| Compound | Symmetry | System | Functional | Remark | Result |
|---|---|---|---|---|---|
| Mn6Ge2P | P-62m, hexagonal | neutral germanium vacancy (VGe), 27-atom cell | DFT (PBEsol) | doubtful: it relaxed to a cell whose proportions differ from the given one's by over 8% | electronic density of states near the Fermi level (within about 0.4 eV) 0.900 states/eV per atom; degree of spin polarisation around E_F 33.00 %; total magnetic moment per cell 24.76 μ_B; highest spin magnetic moment among all atomic sites 2.814 μ_B |
| Na2SO3 (sodium sulfite) | P-3, trigonal | neutral sodium vacancy (VNa) (site 3 of 3), 36-atom cell | r2SCAN0 | - | computed largest energy gap near the Fermi level 4.542 eV; computed gap between the highest occupied and lowest unoccupied levels 2.919 eV; total magnetic moment per cell 1 μ_B; highest spin magnetic moment among all atomic sites 0.147 μ_B |